| formula | case | method | remark | result |
|---|---|---|---|---|
| As dangling bond (backed by one Al, one Ga and one In) near the interface of Al₂O₃ on As-terminated In₀.₅Ga₀.₅As(001) | 1.1 Å into the In0.5Ga0.5As from interface 1, the upper As-terminated (001) face of In0.5Ga0.5As against Al2O3, total charge 0, reaction: among the atoms of As• + HF, a step that breaks F-H and forms As-H | RPBE | one path at one site in one model; a more direct path may be much lower; not checked against measurements | saddle-point energy relative to the neutral dangling bond and HF at infinite separation 0.76 eV |
| In dangling-bond defect (two In–P back bonds, one In–O) in the interfacial region of Al₂O₃ on In-terminated InP(001) | 0.4 Å into the InP from interface 2, the lower cation-terminated (001) face of InP against Al2O3, total charge 0, reaction: among the atoms of In• + HF, a step that breaks In-O, In-O, Al-O and O-H and forms In-O, In-O, In-O and O-H | LC-ωPBE | one path at one site in one model; a more direct path may be much lower; not checked against measurements | saddle-point energy relative to the neutral dangling bond and HF at infinite separation 0.35 eV |
| •Si≡(Ge,O,Si) dangling bond near the interface of the HfO₂/SiO₂/Si₀.₇₅Ge₀.₂₅(001) stack with the Si₀.₇₅Ge₀.₂₅ strained to Si | 0.6 Å into the Si0.75Ge0.25 from interface 1, the upper (001) face of Si0.75Ge0.25 against SiO2, total charge 0, reaction: Si• + HF → Si-F + H | r2SCAN | one path at one site in one model; the released atom ends up bonded, not free; not checked against measurements | saddle-point energy relative to the neutral dangling bond and HF at infinite separation 0.74 eV; E_FS − E(DB⁰) − E(HF, gas) -1.12 eV; asymptotic reaction energy (separated reactants to separated products) -0.13 eV |
| In dangling-bond defect (two In–As back bonds, one In–O) in the interfacial region of HfO₂ on In-terminated InAs(001) | 0.3 Å into the InAs from interface 1, the upper cation-terminated (001) face of InAs against HfO2, total charge 0, reaction: In• + HF → In-F + H | LC-ωPBE | one path at one site in one model; the released atom ends up bonded, not free; not checked against measurements | saddle-point energy relative to the neutral dangling bond and HF at infinite separation 0.31 eV; E_FS − E(DB⁰) − E(HF, gas) -0.69 eV; asymptotic reaction energy (separated reactants to separated products) 0.73 eV |
| Si3≡Si• dangling bond near the Al₂O₃/Si(001) interface | 0.5 Å into the Si from interface 2, the lower (001) face of Si against Al2O3, total charge 0, reaction: Si• + HF → Si-F + H | HSE06 | one path at one site in one model; the released atom ends up bonded, not free; an end point may not be fully relaxed; more than one step, with one saddle converged; not checked against measurements | saddle-point energy relative to the neutral dangling bond and HF at infinite separation 0.31 eV |
| •Si≡O3 defect near the SiO₂/Si(110) interface | 4.3 Å into the amorphous SiO2 from interface 2, total charge 0, reaction: Si• + HF → Si-F + H | HISS | one path at one site in one model; the released atom ends up bonded, not free; may include a change elsewhere in the stack; not checked against measurements | saddle-point energy relative to the neutral dangling bond and HF at infinite separation 0.76 eV; asymptotic reaction energy (separated reactants to separated products) -1.12 eV |
| near-interface Si dangling bond with three C neighbours at nitrided SiO₂ on the (0001) and (000-1) faces of 4H-SiC | 0.7 Å into the 4H-SiC from interface 1, the Si face, (0001), of 4H-SiC against nitrided SiO2, total charge 0, reaction: Si• + HF → Si-F + H | HSE06 | one path at one site in one model; not checked against measurements | saddle-point energy relative to the neutral dangling bond and HF at infinite separation 1.20 eV; asymptotic reaction energy (separated reactants to separated products) -0.45 eV |
| unsaturated bond on a Ga atom bonded to three N atoms, close to the interface of SiO₂ on the polar faces of Al₀.₂₅Ga₀.₇₅N | 0.6 Å into the Al0.25Ga0.75N from interface 1, the metal face, (0001), of Al0.25Ga0.75N against SiO2, total charge 0, reaction: among the atoms of Ga• + HF, a step that breaks O-H and forms O-H | r2SCAN | one path at one site in one model; a more direct path may be much lower; more than one step, with one saddle converged; not checked against measurements | saddle-point energy relative to the neutral dangling bond and HF at infinite separation -0.01 eV |
| Si dangling bond back-bonded to two Si and one O near the interface of the HfO₂/SiO₂/Si(001) stack | 0.6 Å into the Si from interface 1, the upper (001) face of Si against SiO2, total charge 0, reaction: Si• + HF → Si-F + H | LC-ωPBE | one path at one site in one model; the released atom ends up bonded, not free; not checked against measurements | saddle-point energy relative to the neutral dangling bond and HF at infinite separation 1.29 eV; E_FS − E(DB⁰) − E(HF, gas) -0.66 eV; asymptotic reaction energy (separated reactants to separated products) -0.19 eV |
| Ge3≡Ge• dangling bond near the GeO₂/Ge(001) interface | 1.5 Å into the Ge from interface 2, total charge 0, reaction: Ge• + HF → Ge-F + H | HISS | one path at one site in one model; the released atom ends up bonded, not free; more than one step, with one saddle converged; not checked against measurements | saddle-point energy relative to the neutral dangling bond and HF at infinite separation 1.29 eV |
| Si3≡Si• dangling bond near the Si₂N₂O/Si(001) interface | 1.0 Å into the Si from interface 2, total charge 0, reaction: Si• + HF → Si-F + H | HISS | one path at one site in one model; a route with other bond changes is lower; the released atom ends up bonded, not free; an end point may not be fully relaxed; not checked against measurements | saddle-point energy relative to the neutral dangling bond and HF at infinite separation 1.67 eV |
| a Ga dangling bond (backed by three N) near the interface of SiO2 on the polar faces of GaN | 0.7 Å into the GaN from interface 1, the Ga face, (0001), of GaN against SiO2, total charge 0, reaction: among the atoms of Ga• + HF, a step that breaks Ga-O, Ga-F, Ga-O and O-H and forms Ga-F and H-H | r2SCAN | one path at one site in one model; a more direct path may be much lower; may include a change elsewhere in the stack; more than one step, with one saddle converged; not checked against measurements | saddle-point energy relative to the neutral dangling bond and HF at infinite separation 0.00 eV |
| Si DB backed by three O atoms near the Si₀.₅Ge₀.₅(001)/SiO₂ interface, Si₀.₅Ge₀.₅ strained to Si | 3.6 Å into the amorphous SiO2 from interface 2, total charge 0, reaction: Si• + HF → Si-F + H | r²SCAN+rVV10 | one path at one site in one model; the released atom ends up bonded, not free; more than one step, with one saddle converged; not checked against measurements | saddle-point energy relative to the neutral dangling bond and HF at infinite separation 0.43 eV |
| Ge dangling bond back-bonded to two Ge and one O near the Al₂O₃/Ge(001) interface | 0.3 Å into the Ge from interface 2, the lower (001) face of Ge against Al2O3, total charge 0, reaction: Ge• + HF → Ge-F + H | HSE06 | one path at one site in one model; the released atom ends up bonded, not free; not checked against measurements | saddle-point energy relative to the neutral dangling bond and HF at infinite separation 0.21 eV; E_FS − E(DB⁰) − E(HF, gas) 0.00 eV; asymptotic reaction energy (separated reactants to separated products) 1.83 eV |